Compound	Symmetry	System	Functional	DOS within ~0.4 eV of E_F [states/eV per atom]
Mg12PdIn3	P4/mmm	neutral B interstitial, 32-atom cell	DFT-r2SCAN	0.382